Formula; Symmetry; System; Theory; Result
LaFCl2; No. 194; biaxial ε_∥ = -0.8%, (0001) plane; vdW-DF-C09; "energy relative to the unstrained cell 1.679 meV/atom; mean in-plane stress, positive in tension -1.468 GPa"
ScHfAu4; No. 12; -; PET-OMat-S (machine-learned potential); formation energy -0.7 eV per atom
Mg5RhCu; No. 123; in the Mg5RhAg lattice; DFT (PBEsol); bulk modulus 51 GPa
Np2Te5; No. 137; uniaxially strained by +0.5% along [110]; hybrid DFT (HSE06); magnetic moment 1.0 μB per atom
CrAs2S4; P-1; -; DFT (r2SCAN); magnetic moment 0.0 μB per atom
LuCrO4; No. 15; -; DFT (r2SCAN); formation energy -2.8 eV per atom
LaNiSn2; No. 63; -; MACE-MPA-0 (machine-learned potential); formation energy -0.7 eV per atom
W2Co3Al3; No. 99; -; revTPSS; density of states within about 0.2 eV of the Fermi level 0.796 states/eV per atom